Computed values

r²SCAN+rVV10//rev-vdW-DF2 run on reaction Rh(cyclo[CH2CH2CHCHCH2CHCHCH])(acac)* → Rh(acac)* + cyclo[CH2CH2CHCHCH2CHCHCH]* on Rh(100), acac: acetylacetonate (remark: this method puts whole depositions too far uphill) finished: reaction energy relative to isolated adsorbed species, without coadsorbate interactions = -0.30 eV
RPBE//rev-vdW-DF2 run on the reaction SiHF3* → SiF3* + H* on Si-terminated HfSi(210) (axes b < c < a) (remark: not checked against measurements) finished: reaction energy relative to isolated adsorbed species, without coadsorbate interactions = 0.04 eV
rev-vdW-DF2 run on bond cleavage in Ta(CH3)(NH3)Cl2* yielding Ta(CH3)(NH2)Cl2* + H* on ε-TaN(10-11) terminated by N atoms (remark: this method puts whole depositions too far uphill) finished: reaction energy relative to isolated adsorbed species, without coadsorbate interactions = -1.26 eV
RPBE//r²SCAN+rVV10 run on (100) silicon with a 2×1 dimer reconstruction and every dimer atom singly F-terminated, etch step (*Si)2(*SiF)SiF → the surface without it + SiF2(g) (SiF2 leaving, with its neighbour's F; biaxially strained by -2%), A_cell = 1.14 nm² (remark: r2SCAN+rVV10 missed its lab check on desorption; for the first to leave a perfect terrace) finished: ΔE_rxn (to separated products) = 3.27 eV
PBE0-D3(BJ) on r²SCAN+rVV10 geometries run on BPSG with an atomic ratio B:P:Si = 3:2:14 (modeled as Si28B6P4O75), reaction Si-O + HBr → Si-Br + H-O of one molecule with one Si-O bond, breaking one 1.62 Å bond, chosen for its low saddle-point energy, between an attacked Si with 4 O ligands and a leaving O linking 2 Si at an angle of 137° (remark: the same calculation in r2SCAN+rVV10 missed its lab check on reaction energies; the glass is a bond-switching model) finished: reaction energy ΔE referenced to the isolated molecule and the bare glass, negative if favorable = 0.66 eV
r²SCAN+rVV10 run on hydroxyl-covered (0001) face of hexagonal La2O3 with an areal density of 10.0 OH nm⁻², reaction O-H* + O-Zr(C5H5)(NMe2)2* → (O)2Zr(C5H5)(NMe2)* + HNMe2 (later ligand exchange; following O-H* + ZrCp(NMe2)3 → O-Zr(C5H5)(NMe2)2* + HNMe2; the grafted Zr is bonded to one O and one OH of the surface), in-plane supercell area 1.20 nm² (remark: not checked against measurements) finished: reaction energy including product desorption, at the best site found = -0.08 eV
optB88-vdW//rev-vdW-DF2 run on the reaction SiH3Cl* → SiH2Cl* + H* on Si-terminated PtSi(011) (axes b < a < c) precovered with 15.8 Si per nm², 1.58 nm² cell (remark: not checked against measurements; the surface itself rearranges; the layer rearranges into a lower form than its reference; an adsorbed state may be short-lived; the search may have missed a lower arrangement of the layer) finished: reaction energy relative to isolated adsorbed species, without coadsorbate interactions = -1.44 eV
rev-vdW-DF2 run on elementary step SiFN(CH3)2* → SiN(CH3)2* + F* on the Si-terminated ZrSi2(021) surface, axes c < a < b (remark: not checked against measurements) finished: reaction energy relative to isolated adsorbed species, without coadsorbate interactions = -0.33 eV
RPBE//rev-vdW-DF2 run on reaction Al(N(CH3)2)(C2H5)2* → Al(N(CH3)2)(C2H5)* + C2H5* on Al-terminated D023-ZrAl3(110) (remark: this method puts whole depositions too far uphill) finished: reaction energy relative to isolated adsorbed species, without coadsorbate interactions = -0.43 eV
rev-vdW-DF2 on r²SCAN+rVV10 geometries run on hydrogen-free silicon oxycarbide glass with 9 atomic percent carbon (simulated as Si42C10O64), reaction Si-O + CH3OH → Si-OCH3 + H-O of one molecule with one Si-O bond, single typical site: bond length 1.66 Å, Si under attack with 3 O and 1 C neighbors, departing O with 2 Si neighbors and a bond angle of 129° (remark: the same calculation in r2SCAN+rVV10 missed its lab check on reaction energies; the glass is a bond-switching model) finished: reaction energy ΔE referenced to the isolated molecule and the bare glass, negative if favorable = 0.77 eV
rev-vdW-DF2 run on reaction Co(acac)3* → Co(acac)2* + acac* on Si-terminated CoSi2(111) precovered with 4.0 Si per nm², 1.49 nm² cell, acac: acetylacetonate (remark: this method puts whole depositions too far uphill; the surface itself rearranges) finished: reaction energy relative to isolated adsorbed species, without coadsorbate interactions = -1.45 eV
r²SCAN+rVV10 run on Ge(111) surface with each topmost Ge atom bonded to one H atom, etch step (*Ge)SiBr3 → *GeBr + SiBr2(g) (SiBr2 leaving), A_cell = 1.25 nm² (remark: this method missed its lab check on desorption) finished: ΔE_rxn (to separated products) = 2.04 eV, energy required to desorb the volatile reaction product = 0.52 eV
r²SCAN+rVV10 run on amorphous SiO2 with 4.1 OH per nm², reaction O-H* + O-AlBr2* → (O)2AlBr* + HBr (later ligand exchange; following O-H* + AlBr3 → O-AlBr2* + HBr; the grafted Al is bonded to one O and one OH of the surface), 1.45 nm² cell (remark: not checked against measurements; one patch of a glass that a learned potential made; other bonds change too) finished: ΔE_rxn (separated products) = 1.85 eV, surface reaction energy excluding product desorption = 0.97 eV, energy needed to release the adsorbed product into the gas phase = 0.89 eV
r²SCAN+rVV10 run on fluorine-passivated wurtzite ZnO(10-10) with 11.9 fluorine atoms per nm², ligand transfer F* + SiHCl3 → Cl* + SiHFCl2, which hands Cl to a top Zn atom (originally bonded to 4 F and 1 O), 1.34 nm² slab cell (remark: not checked against measurements; the ligand ends on another atom; the surface is metastable, as it has a lower form) finished: ΔE_r from isolated reactants to desorbed products = -1.09 eV
r²SCAN+rVV10//rev-vdW-DF2 run on the reaction SiH4* + Cl* → SiH3* + HCl* on Si-terminated Mo3Si(110) precovered with 8.9 Cl per nm², 1.35 nm² cell (remark: not checked against measurements; the layer rearranges into a higher form than its reference, and a lower one may exist) finished: reaction energy relative to isolated adsorbed species, without coadsorbate interactions = 0.45 eV
optB88-vdW//rev-vdW-DF2 run on formation of CHCHC* and adsorbed atomic carbon from CCHCHC* on ruthenium (0001) precovered with O at an areal density of 9.8 at./nm², slab cell with a surface area of 1.02 nm² (remark: not checked against measurements) finished: reaction energy relative to isolated adsorbed species, without coadsorbate interactions = 1.49 eV
optB88-vdW//rev-vdW-DF2 run on surface reaction CH3CH_ads → CH3C_ads + H_ads on RuAl(110), Al/Ru termination (remark: not checked against measurements) finished: reaction energy relative to isolated adsorbed species, without coadsorbate interactions = -0.81 eV
RPBE//rev-vdW-DF2 run on fluorine loss from adsorbed SiFN(CH3)2 (SiFN(CH3)2* → SiN(CH3)2* + F*) on the Si/Ti-terminated C54-TiSi2(131) slab with bulk axes a < b < c (remark: not checked against measurements) finished: reaction energy relative to isolated adsorbed species, without coadsorbate interactions = -0.63 eV
PBE0-D3(BJ) on r²SCAN+rVV10 geometries run on organosilicate glass (SiCOH) with one methyl group to each Si (modelled as Si22C22O33H66), reaction Si-O + CH3OH → Si-OCH3 + H-O of one molecule with one Si-O bond, mean over 3 typical bonds (remark: the same calculation in r2SCAN+rVV10 missed its lab check on reaction energies; the glass is a bond-switching model) finished: reaction energy ΔE referenced to the isolated molecule and the bare glass, negative if favorable = 0.24 eV
r²SCAN on r²SCAN+rVV10 geometries run on amorphous-phase AlN, reaction Al-N + CH3OH → Al-OCH3 + H-N of one molecule with one Al-N bond, at one 1.9 Å bond picked for a low transition state, with the attacked Al bonded to 4 N, and the leaving N to 5 Al at angles of 85°, 96°, 104° and 133° to the bond (remark: the same calculation in r2SCAN+rVV10 missed its lab check on reaction energies; a learned potential made the glass; other bonds change too; the search is unsure in glasses with a metal; the attacked bond doesn't fully break) finished: reaction energy ΔE referenced to the isolated molecule and the bare glass, negative if favorable = 3.16 eV
RPBE//rev-vdW-DF2 run on the reaction ScI3* + Si* → ScI2* + SiI* on Sc/Si-terminated ScSi(010) (axes c < a < b) (remark: this method puts whole depositions too far uphill) finished: reaction energy relative to isolated adsorbed species, without coadsorbate interactions = 1.44 eV
r²SCAN+rVV10//rev-vdW-DF2 run on the reaction HCHO* → HCO* + H* on Mo(110) precovered with 2.7 CH2CHCH2 per nm², 1.12 nm² cell (remark: not checked against measurements) finished: reaction energy relative to isolated adsorbed species, without coadsorbate interactions = -0.69 eV
RPBE//rev-vdW-DF2 run on the reaction AlH(CH3)2* + CuI* → AlH(CH3)2I* + Cu* on Al/Cu-terminated θ-CuAl2(101) (remark: this method puts whole depositions too far uphill; a bond is so stretched that an adsorbate may be little more than its pieces) finished: reaction energy relative to isolated adsorbed species, without coadsorbate interactions = -0.06 eV
RPBE//rev-vdW-DF2 run on reaction C2* → 2 C* on Mo/Si-terminated tetragonal MoSi2(110) (remark: not checked against measurements) finished: reaction energy relative to isolated adsorbed species, without coadsorbate interactions = -0.15 eV
ωB97M-V//r²SCAN+rVV10 run on amorphous AlF3 model, ligand transfer F* + Hacac → acac* + HF, which hands acac to a top Al atom (originally bonded to 5 F), 1.39 nm² slab cell (remark: not checked against measurements; one site of one small amorphous model; the product has a lower form) finished: ΔE_r from isolated reactants to desorbed products = 0.64 eV, energy of the desorbed gaseous product relative to its adsorbed state = 1.69 eV
rev-vdW-DF2 run on surface reaction Si3H8* ⟶ SiH3SiHSiH3* + H* over Si-terminated MnP-type RhSi (011) (b < a < c) bearing 12.6 Si per nm² of precoverage, slab cell with a surface area of 1.58 nm² (remark: not checked against measurements; the search may have missed a lower arrangement of the layer) finished: reaction energy relative to isolated adsorbed species, without coadsorbate interactions = -0.82 eV
r²SCAN+rVV10 run on hydroxylated m-HfO2(001) with 7.6 bridging OH per nm², reaction O-H* + O-GaMe2* → (O)2GaMe* + CH4 (later ligand exchange; following O-H* + GaMe3 → O-GaMe2* + CH4; the grafted Ga is bonded to two O of the surface), A_cell = 1.06 nm² (remark: not checked against measurements; may be largely strain) finished: reaction energy to the separated products = 0.40 eV, surface reaction energy before desorption of the gaseous product = 0.14 eV, energy change on desorption of the product molecule (adsorbed → gas) = 0.26 eV
r²SCAN+rVV10 run on otherwise clean Si(001)-2×1, with its top layer of Ge, reaction CH2* → CH* + H* (decomposition of an adsorbed fragment; the group's H moves to a surface Ge atom that is two bonds from its site) bridging the two atoms of one dimer (Ge and Ge), 2.36 nm² cell (remark: not checked against measurements) finished: reaction energy = 1.23 eV, reaction energy (to the product, at the best site found) = 1.08 eV
r²SCAN on r²SCAN+rVV10 geometries run on amorphous Al3O3N, reaction Al-O + HCl → Al-Cl + H-O of one molecule with one Al-O bond, at one 1.72 Å bond picked as typical, with the attacked Al bonded to 3 O and 1 N, and the leaving O to 3 Al at angles of 109° and 144° to the bond (remark: the same calculation in r2SCAN+rVV10 missed its lab check on reaction energies; a learned potential made the glass; other bonds change too; the search is unsure in glasses with a metal; the molecule falls apart with no barrier; the attacked bond doesn't fully break) finished: reaction energy ΔE referenced to the isolated molecule and the bare glass, negative if favorable = 3.05 eV
rev-vdW-DF2//r²SCAN+rVV10 run on otherwise unpassivated InN(10-10) surface, reaction CH3* + H* → CH4(g) (recombinative desorption) at two bonded surface atoms (In-CH3 and N-H), in-plane supercell area 1.61 nm² (remark: not checked against measurements) finished: ΔE_rxn (separated products) = 1.42 eV, surface reaction energy excluding product desorption = 1.24 eV, energy needed to release the adsorbed product into the gas phase = 0.18 eV
optB88-vdW//rev-vdW-DF2 run on CH3C(CH2)OH* → CH3C(CH)OH* + H* step on the (001) face of Al/Cu-terminated η2-CuAl, indexed with b < c < a (remark: not checked against measurements) finished: reaction energy relative to isolated adsorbed species, without coadsorbate interactions = 0.54 eV
r²SCAN on r²SCAN+rVV10 geometries run on amorphous CaMgSi2O6, reaction Ca-O + NH3 → Ca-NH2 + H-O of one molecule with one Ca-O bond, at one 2.38 Å bond picked for a low transition state, with the attacked Ca bonded to 5 O, and the leaving O to 1 Si and 3 Ca at angles of 112°, 118° and 136° to the bond (remark: the same calculation in r2SCAN+rVV10 missed its lab check on reaction energies; a learned potential made the glass; other bonds change too; the search is unsure in glasses with a metal) finished: reaction energy ΔE referenced to the isolated molecule and the bare glass, negative if favorable = 0.93 eV